DFT results

| crystal | symmetry | measured | theory | bulk modulus [GPa] |
|---|---|---|---|---|
| ordered Hf0.6Zr0.4S2 | C2/m | - | PET-MAD-S 1.6+D3(BJ) (machine-learned potential) | 38 |
| Cd4TeSe3 | P-43m | - | PET-OMAD-S (machine-learned potential) | 48 |
| SrCdAlSi2 | P3m1 | - | PET-OMat-S (machine-learned potential) | 46 |
| CsTlPb2Br6 | Pmn21 | - | PET-OMAD-S (machine-learned potential) | 16 |
| NiCuAl2 | P4/mmm | - | MACE-MPA-0 (machine-learned potential) | 147 |
| CuAg3SO | R3m | - | MACE-MPA-0 (machine-learned potential) | 60 |
| TiRuO4 | P-421m | - | MACE-MPA-0 (machine-learned potential) | 210 |
| AlIn5As4Sb2 | C222 | - | SevenNet-l3i5 (machine-learned potential) | 47 |
| zinc oxide (ZnO) | F-43m | ZnO (zincite, P63mc): bulk modulus = 143.5 GPa (single crystal, 298 K, adiabatic) | DFT-PBE | 130 |
| In3PAsSb | Imm2 | - | PET-MAD-S 1.6 (machine-learned potential) | 54 |
| HfTiTa2Si8 | Cm | - | MACE-MPA-0 (machine-learned potential) | 168 |
| Li2TaNbO6 | R3 | - | DFT-PBEsol | 121 |
| Al3GaAs4 | Pm-3m | - | GFN1-xTB (tight binding) | 84 |
| Cd3HgZnTe5 | Cm | - | PET-OMAD-S+D3(BJ) (machine-learned potential) | 47 |
| CrSnO4 | Cmmm | - | DFT-PBEsol | 212 |
| TaNbAsP | Imm2 | - | PET-MAD-S 1.6 (machine-learned potential) | 163 |